Computed values

Q: What does r2SCAN+rVV10 give for the band of the C-C stretch of CH3 bonded to C (2 modes per cell) at the reacting site before the step ZnEt* → Zn* + Et* (earlier: ZnEt2 dissociates at its bond to Et) on bare Ir(111) (1.0 nm² cell) (remark: not checked against measurements; noisy force constants)?
A: The out-of-plane IR intensity per cell is 6.0 km/mol.

Q: What does r2SCAN+rVV10 on rescaled rev-vdW-DF2 geometries give for Ir in place of one Si atom in the top plane of the Si-terminated MnP-type RhSi(011) surface (axes b < a < c) (remark: the same calculation in rev-vdW-DF2 missed its lab check on pure metals)?
A: The ΔE<sub>sub</sub> (Ir from Ir(s), Si to Si(s)) is 3.10 eV and the energy change on moving the impurity to this site from an equivalent site 4.2 Å below the surface is -0.85 eV.

Task: estimate the HSE06 on r2SCAN geometries result for an O atom (bonded to 4 Zn; 2.82 Å from the defect) (the lower in coupling of 2 such) at interstitial H (charge -1; as H on metal; nearest metals Zn at 1.8 Å, In at 2.0 Å, Zn at 2.8 Å, Zn at 3.0 Å and In at 3.0 Å) in amorphous In-Zn-O with In:Zn = 1:2 (remark: such values missed their lab check; a learned potential made the glass; usually not the lowest form at this charge).
Answer: nuclear quadrupole coupling constant C_Q of ¹⁷O -2.76 MHz

Task: estimate the optB88-vdW//rev-vdW-DF2 result for splitting of chemisorbed SiClI<sub>3</sub> into adsorbed SiI<sub>3</sub> and a chlorine adatom on Si-terminated Mo<sub>5</sub>Si<sub>3</sub>(110) (remark: not checked against measurements).
Answer: reaction energy relative to isolated adsorbed species, without coadsorbate interactions -0.31 eV

Q: What does PBEsol ΔSCF on HSE06 geometries give for a Zr atom (bonded to 1 H at 2.03 Å and 6 O at 2.07 to 2.50 Å; bonded to the added H; 1.4 Å into the orthorhombic Hf0.5Zr0.5O2 from the interface) at an O vacancy with added 2 H (charge +2; 0.7 Å into the amorphous SiO2 from the interface) in a stack of layer of (100)-oriented o-Hf<sub>0.5</sub>Zr<sub>0.5</sub>O<sub>2</sub> with an amorphous SiO<sub>2</sub> underlayer (remark: atoms' shifts narrowly missed their lab check; one small model of the interface; the alloy is an ordered stand-in; includes a wider rearrangement of the stack)?
A: The Zr 3d core-level binding-energy shift relative to the mean line inside the defect-free orthorhombic Hf<sub>0.5</sub>Zr<sub>0.5</sub>O<sub>2</sub> is 0.68 eV, the initial-state (ground-state) contribution to the Zr 3d CLS vs. the mean line in pristine orthorhombic Hf<sub>0.5</sub>Zr<sub>0.5</sub>O<sub>2</sub> is 0.71 eV and the final-state (screening) component of the Zr 3d binding-energy shift with respect to the mean peak position inside the orthorhombic Hf<sub>0.5</sub>Zr<sub>0.5</sub>O<sub>2</sub> without the defect is -0.03 eV.

Task: estimate the DFT (r2SCAN) result for a zirconium–germanium defect pair (Zr<sub>La</sub>–Ge<sub>La</sub>) in A-lanthanum oxide (charge state -2).
Answer: Bader effective charge of an individual O atom at a distance of 4.0 Å from the defect center -1.42 e, mean Bader charge on 2 O atoms at 4.1 Å from the defect centre -1.41 e, Bader effective charge of an individual O atom at a distance of 4.3 Å from the defect center -1.39 e, Bader effective charge of an individual O atom at a distance of 4.4 Å from the defect center -1.43 e, Bader effective charge of an individual La atom at a distance of 4.4 Å from the defect center 2.07 e and Bader effective charge of an individual La atom at a distance of 4.9 Å from the defect center 2.03 e

Q: What does r2SCAN on PBEsol geometries give for substitutional Au on the Nb site at the 1/2⟨111⟩ edge dislocation in niobium [Im-3m, cubic] (1/2⟨111⟩(110) slip system, dislocation line along ⟨112⟩, one defect every 8.0 Å along the dislocation) (remark: this method missed its lab check in other metals; only the best place tried, as it's hardly bound or is repelled)?
A: The binding energy to the dislocation (positive = attractive) is 0.00 eV.

Task: estimate the DD-r2SCAN result for iron incorporated on the zinc sublattice in zinc selenide (energetically preferred configuration in each charge state) (remark: not checked against measurements).
Answer: E(+1/0) - E<sub>VBM</sub> 0.58 eV, pressure coefficient of the (+1/0) transition level relative to the valence band maximum -12 meV/GPa and ∂(E<sub>CBM</sub> − ε(+1/0))/∂P 82 meV/GPa
As measured, ZnSe (F-43m) has a defect level above the valence band of 1.1 eV (for Fe, donor (0/+), substitutional on cation site).

Q: What does DFT-PBEsol give for layered hexagonal AlN co-doped with 12.5 cat% Be and 12.5 cat% Ti, held flat (0 GPa, Al<sub>36</sub>Be<sub>6</sub>Ti<sub>6</sub>N<sub>48</sub> quasirandom supercell, single configuration) (remark: not checked against measurements)?
A: The energy relative to the wurtzite phase is 114.3 meV per formula unit.

Task: estimate the DFT-PBEsol result for the band of the Si-Cl stretch of Cl bonded to Si (one mode per cell) at the reacting site after the step SiH3Cl(g) → SiH2Cl* + H* (at the two atoms of one dimer (bare Si and bare Ge)) on adsorbate-free Si(001)-(2x1) (in-plane cell area of 2.4 nm²) (remark: the product may have lower forms).
Answer: band position (harmonic approximation) 510 1/cm

Task: estimate the HISS result for self-trapped holes (a peroxide at charge +2) in amorphous In-Ga-Zn oxide (In:Ga:Zn = 2:3:1) (on atoms within a few Å of an O site at the top of the valence band, originally bonded to Ga at 1.90 Å, Zn at 1.96 Å, In at 2.09 Å) (remark: a learned potential made the glass; not checked against measurements, and a related check on crystals missed; a single hole may be bound too weakly; one site in one model).
Answer: E<sub>CBM</sub> - E(+2/+1) 1.61 eV and E(+2/+1) - E<sub>VBM</sub> 2.14 eV

Task: estimate the r2SCAN with half a core hole result for an O atom (neighbours Ga at 1.83 Å (which has 4 O), Ga at 1.94 Å (5 O), Ga at 2.09 Å (5 O); 1.63 Å from the defect) at an O vacancy (charge +2; the missing O was bonded to 3 Ga; nearest metals Ga at 1.9 Å, Ga at 1.9 Å, Ga at 2.0 Å, Ga at 3.1 Å and Ga at 3.2 Å) in amorphous Ga2O3 (1 eV broadening, energy scale calibrated to ZnO's measured peak) (remark: not checked against measurements; a learned potential made the glass).
Answer: O K-edge absorption cross section at the 1st of 2 peaks 1.56 Mb and X-ray absorption cross-section σ at the 2nd of 2 O K-edge peaks 0.53 Mb

Q: What does PBE0-D3(BJ) on r2SCAN+rVV10 geometries give for the reaction Na-O + H2 → Na-H + H-O of one molecule with one Na-O bond in amorphous-phase Na<sub>2</sub>Si<sub>2</sub>O<sub>5</sub> (at one 2.34 Å bond picked for a low transition state and for a low product, with the attacked Na bonded to 4 O, and the leaving O to 1 Si and 3 Na at angles of 101°, 104° and 135° to the bond) (remark: a learned potential made the glass)?
A: The calculated Γ-point band gap of the cell before the molecule is introduced is 5.85 eV and the calculated zone-centre energy gap of the cell before the neighbouring molecule reacts is 6.05 eV.

Task: estimate the r2SCAN molecular dynamics result for the recoil ejection of F from the surface of surface obtained by adding 5.1 F atoms per nm² to bare Mo(100) (single trajectory, topmost F bonded to 2 Mo atoms of the slab and given 6.045 eV of kinetic energy along the outward normal, 0.79 nm² supercell, T = 0 K) (remark: the fragment may still share charge with the slab where its flight was stopped).
Answer: F rise (t = 7.06 fs) 0.54 Å, F rise (t = 15.05 fs) 1.07 Å, F rise (t = 22.84 fs) 1.51 Å, F rise (t = 33.9 fs) 2.04 Å and F rise (t = 46.8 fs) 2.58 Å

Task: estimate the r2SCAN on HSE06 geometries result for an yttrium–fluorine defect pair (Y<sub>Ge</sub>–F<sub>O</sub>) in alpha-quartz germanium dioxide [P3<sub>1</sub>21, trigonal] (charge -1, spin 1/2, about C1 symmetry, nucleus: O with 2 Ge at 1.74 to 1.77 Å, 1.77 Å from the atom with the most spin) (remark: this charge is never the stable one; in a test radical the isotropic part was over 25% off the all-electron value).
Answer: isotropic ¹⁷O HFCC -35.9 MHz and axial component of the ¹⁷O hyperfine tensor, (A∥ − A<sub>iso</sub>)/2 -11.2 MHz

Task: estimate the PBE0-D3(BJ)/SMD//B3LYP-D4 result for the aqueous oxidation of the Si-Si bond of Si(AsH2)(SiH3)(OH)-SiH3 (a cluster model of silicon with arsenic) by H2O2 (3 additional explicit water molecules, 1 M etchant, stepwise oxidation) (remark: this method missed its lab check).
Answer: ΔG for forming the first intermediate, an adduct, from the separate reactants at 25 °C 78.1 kJ mol⁻¹, free energy of intermediate 2 (an adduct) with respect to the isolated reactants at 25 °C 76.7 kJ mol⁻¹ and Gibbs energy of the third transition state relative to the separated reactants (Si-O forms, Si-Si breaks, O-O breaks and 3 H transfers, 25 °C) 83.7 kJ/mol

Q: What does HSE06 ΔSCF on r2SCAN geometries give for an O atom (of a hydroxyl; neighbours Ga at 1.83 Å (which has 4 O), Zn at 1.97 Å (5 O); H at 1.002 Å; 1.0 Å from the defect) at interstitial H (charge -1; as a hydroxyl; nearest metals Ga at 2.4 Å, Zn at 2.4 Å, In at 2.5 Å, In at 2.8 Å and Ga at 3.3 Å) in amorphous InGaZnO4 (cooled at 3 K/ps) (remark: a learned potential made the glass; it may ionize in a larger cell; metals trap two of the electrons, and in HSE06 such forms are almost never as stable as charge +1; includes a lasting rearrangement of the glass; without the cell's charged background, about 0.2 eV higher per unit of positive charge)?
A: The ΔE<sub>B</sub>(O 1s) with respect to the pristine-film O average is 1.39 eV.

Task: estimate the hybrid DFT (HSE06) result for a nitrogen–nitrogen defect pair (N<sub>O</sub>–N<sub>O</sub>) in ordered Hf<sub>0.5</sub>Zr<sub>0.5</sub>O<sub>2</sub> [Pc, monoclinic] (polar orthorhombic phase, Hf and Zr in alternate (001) planes, charge +3, spin 1/2, on the O site with 2 Hf and 1 Zr at a mean 2.11 Å and the O site with 2 Hf and 2 Zr at a mean 2.19 Å, about C1 symmetry, nucleus: N with 1 N at 1.17 Å, 1 Hf at 2.21 Å and 1 Zr at 2.26 Å, part of the defect, 1.17 Å from the atom with the most spin).
Answer: nitrogen-14 hyperfine interaction tensor eigenvalue closest to zero -17.5 MHz, intermediate-magnitude principal value of the ¹⁴N hyperfine tensor -20.4 MHz, ¹⁴N hyperfine A-tensor eigenvalue with the largest absolute value 37.1 MHz and core-polarization contribution to the ¹⁴N isotropic hyperfine coupling constant -16.4 MHz

Q: What does ωB97M-V/C-PCM//B3LYP-D4 give for the aqueous cleavage of the Si-N bond of Si(OSiH3)(NH2)2-NHSiH3 (a cluster model of silicon oxynitride) by HO2⁻ (keeping its O-O bond) (1 M etchant, 3 more waters treated explicitly, associative channel) (remark: this method missed its lab check; in ωB97M-V/SMD it lies below a neighboring minimum, so is no barrier from that side)?
A: The ΔG(separated reactants → TS2) at 25 °C (H transfer) is 44.2 kJ mol⁻¹.

Q: What does r2SCAN+rVV10 give for the band of the bend of OH bonded to Si (mixed with the Si-O stretch of OH bonded to Si; motion of the slab's own bonds; the lower in wavenumber of 2 such; 3 modes per cell) at the reacting site after the step O-HfCl3* + glycol → O-HfCl2(OCH2CH2OH)* + HCl (earlier: HfCl4 binds at O-H and loses Cl as HCl) on (101)-oriented alpha-cristobalite SiO<sub>2</sub> with 4.9 Q3 Si-OH surface sites per nm² (in-plane cell area of 1.6 nm²) (remark: the product may have lower forms)?
A: The proportion of the band due to the named motion is 60 %.

Q: What does hybrid DFT (HSE06) give for iridium at an interstitial site in baddeleyite-type hafnium oxide (charge +2, spin 1/2, about Ci symmetry, nucleus: Ir with 4 O at 2.01 to 2.03 Å and 2 Hf at 2.58 Å, part of the defect and with the most spin) (remark: transition-metal guests' couplings missed their lab check; much of the isotropic part may be the PAW potential's error; the PAW potential made test molecules' isotropic parts too large; the orbital term is left out, and may be large; the isotropic part lacks core polarization; in a test radical the isotropic part was over 25% off the all-electron value)?
A: The isotropic ¹⁹³Ir hyperfine coupling a is 305 MHz.

Task: estimate the DFT (r2SCAN) result for an interstitial H atom near the interface of Al<sub>2</sub>SiO<sub>5</sub> with GaN(0001) (3.9 Å from interface 1 on the GaN side, Ga-polar GaN(0001)/Al<sub>2</sub>SiO<sub>5</sub>, bound to 1 N in the +1 charge state and 3 Ga in the -1 state) (remark: one site in one model; one charge is only metastable; the H stays a proton, with its electrons on the stack's own atoms; the same calculation in HSE06 missed its lab check).
Answer: (+1/0) charge transition level above the VBM of GaN 2.85 eV

Task: estimate the HSE06 on r2SCAN geometries result for an In atom (bonded to 6 O at 2.02 to 2.36 Å) in non-crystalline In–Ga–Zn oxide with [In]:[Ga]:[Zn] = 10:1:1 (melt-quench model no. 5, without defects) (remark: such values missed their lab check, which had only other elements; a learned potential made the glass).
Answer: ¹¹⁵In quadrupolar coupling constant C_Q -330 MHz

Task: estimate the r2SCAN+rVV10 result for the band of the symmetric N-H stretch of NH2 bonded to Si (2 modes per cell) at the reacting site before the step N-H* + Hf(NMe2)4 → N-Hf(NMe2)3* + HNMe2 on amorphous Si3N4 with 4.3 NH2 and 4.3 NH per nm² (1.2 nm² cell) (remark: one small patch, and a learned potential made the glass).
Answer: avg. bond length (stretching bonds) 1.013 Å and longitudinal Cartesian force constant between the bonded atoms 41.5 eV/Å²

Task: estimate the HISS result for zinc incorporated on the yttrium sublattice in bixbyite yttrium oxide (Y site type: 6 × O at mean 2.28 Å, spin polarization 1 μB at q = -2 and 0 μB at q = -3) (remark: it has rearranged away from the named sites; one charge is never the lowest (negative U); such barriers missed their lab check, and real ones can be far lower).
Answer: classical electron trapping barrier from configuration-coordinate potential energy curves, defect charge -2 before capture 0.19 eV and Marcus-theory energy barrier to electron capture, initial charge -2 0.16 eV

Q: What does RPBE on r2SCAN geometries give for an B atom occupying an Ru site in amorphous Ru<sub>70</sub>Ta<sub>30</sub> (averaged over sites) (remark: not checked against measurements; a learned potential made the glass)?
A: The substitution energy relative to bulk B and bulk Ru is 0.00 eV.

Q: What does r2SCAN+rVV10 with HSE06 band edges give for cobalt incorporated on the cadmium sublattice in ordered Mg<sub>0.75</sub>Cd<sub>0.25</sub>Te [P-43m, cubic] (ordered compound, μ<sub>i</sub> set to the pure elements) (remark: not checked against measurements)?
A: The defect formation enthalpy with the Fermi energy at midgap is 1.35 eV and the equilibrium charge state for a mid-gap Fermi level is 0.00 e.

Q: What does HSE06 on r2SCAN geometries give for a Zn atom (bonded to 4 O at 1.94 to 2.01 Å) (the lower in coupling of 2 such) in amorphous Ga-Zn-O with Ga:Zn = 1:1 (melt-quench model no. 8, without defects) (remark: such values missed their lab check; a learned potential made the glass)?
A: The C_Q (e²qQ/h) of ⁶⁷Zn is -14.4 MHz.

Q: What does RPBE on rescaled r2SCAN geometries give for cleavage on the (10-10) plane of MoP [P-6m2] (WC-type structure, cut between atomic planes 1.87 Å apart, with P outermost on one side and Mo on the other) (remark: not checked against measurements; may be of another magnetic state)?
A: The work of cleavage into two relaxed (1×1) surfaces is 3.44 J m⁻², the unrelaxed work of separation (both surfaces combined) is 4.39 J m⁻² and the maximum traction under rigid separation (estimated at the r2SCAN peak-traction opening) is 35.3 GPa.

Q: What does r2SCAN+rVV10 give for one Ne atom in amorphous-phase HfAl<sub>2</sub>O<sub>5</sub> (at one cell's bottleneck, in a ring of 2 Al, 2 Hf and 4 O atoms, centred 1.65 Å from the nearest atom of the undisturbed glass, closest contact Ne to Al 2.11 Å) (remark: a learned potential made the glass; bonds of the glass change)?
A: The hopping distance for the barrier crossing is 4.7 Å, the net displacement of the most displaced host atom in the barrier-crossing event is 0.3 Å, the hopping barrier for that one jump from its shallower minimum, using coarser settings is 1.74 eV and the activation energy for that single hop out of the deeper well (coarser computational settings) is 2.33 eV.

Task: estimate the DFT (r2SCAN) result for V_Ga near the SiO<sub>2</sub>/GaN(1-100) interface (1.5 Å into the GaN from interface 2, at a site bonded to 4 N, Fermi level at the VBM of GaN, against α-Ga) (remark: one site in one model; not checked against measurements).
Answer: formation energy for a defect charge of 0 7.25 eV, formation energy for a defect charge of -1 8.08 eV and formation energy for a defect charge of -2 9.37 eV

Task: estimate the ωB97M-V//ωB97X-D3(BJ) result for the protolysis of CpIn by CH<sub>3</sub>CH<sub>2</sub>OH in the gas phase, giving In(CH<sub>3</sub>CH<sub>2</sub>O) and cyclopentadiene (remark: this method missed its lab check on activation energies; the saddle lies below the separated products).
Answer: enthalpy of the singlet transition state relative to the separated reactants at 298 K 61.9 kJ mol⁻¹